Computed values

When Ge on Al's site next to interstitial O in alpha-Al2O3 (R-3c) is calculated with r2SCAN, the metastable E(0/+1) - E_VBM is 3.14 eV, the metastable E(−1/0) - E_VBM is 2.63 eV, the metastable E(−2/−1) - E_VBM is 5.22 eV and the metastable E(−3/−2) - E_VBM is 5.31 eV.
When a defect pair of a nitrogen atom occupying an oxygen lattice site and a strontium atom occupying a hafnium lattice site in monoclinic HfO₂ (P2₁/c) is calculated with r2SCAN (remark: N_O–Sr_Hf(0) has rearranged away from the named sites; the host may rearrange around N_O–Sr_Hf(0)), the metastable E(0/+1) - E_VBM is 0.86 eV.
When a defect pair of a germanium atom occupying a zirconium lattice site and a tantalum atom occupying a zirconium lattice site in monoclinic ZrO₂ (P2₁/c) is calculated with HSE06, the metastable E(0/+1) - E_VBM is 3.84 eV, the metastable E_CBM - E(0/+1) is 1.36 eV, the metastable E(−1/0) - E_VBM is 3.32 eV and the metastable E_CBM - E(−1/0) is 1.89 eV.
We ran r2SCAN on a defect pair of a hafnium atom occupying a silicon lattice site and a silicon antisite on the nitrogen site in β-Si₃N₄ (remark: Hf_Si–Si_N(+3) may not be converged) and found that its metastable E(+2/+3) - E_VBM is 1.18 eV.
When Si on Hf's site next to a vacancy of Hf in HfZrO4 (Pc) (an ordered alloy) is calculated with HSE06 (remark: Si_Hf–v_Hf(-4) may not be converged), the metastable E(−4/−3) - E_VBM is 1.51 eV and the metastable E_CBM - E(−4/−3) is 4.07 eV.
When a defect pair of a carbon atom occupying an oxygen lattice site and an indium atom occupying a gallium lattice site in monoclinic Ga₂O₃ is calculated with r2SCAN, the metastable E(0/+1) - E_VBM is 1.39 eV.
We ran r2SCAN on a defect pair of a vacancy on the oxygen sublattice and a vacancy on the silicon sublattice in alpha-quartz SiO₂ (P3₂21) (remark: a lower state of v_O–v_Si(+2) may be missing; v_O–v_Si(+2) may not be converged) and found that its metastable E(+1/+2) - E_VBM is 1.39 eV.
When N on O's site next to a vacancy of O in cubic Y2O3 (Ia-3) is calculated with r2SCAN, the metastable E(+3/+4) - E_VBM is 0.68 eV and the metastable E(+2/+3) - E_VBM is 0.51 eV.
When a defect pair of a vacancy on the gallium sublattice and a vacancy on the oxygen sublattice in monoclinic InGaZnO₄ (P2/m) (chemically ordered alloy) is calculated with HSE06 (remark: the host may rearrange around v_Ga–v_O(+2); a lower state of v_Ga–v_O(+2) may be missing), the metastable E(+1/+2) - E_VBM is 1.20 eV and the metastable E_CBM - E(+1/+2) is 1.78 eV.
When a defect pair of a lithium atom occupying a gallium lattice site and a lithium atom occupying a gallium lattice site in wurtzite GaN is calculated with r2SCAN, the metastable E(−3/−2) - E_VBM is 0.96 eV.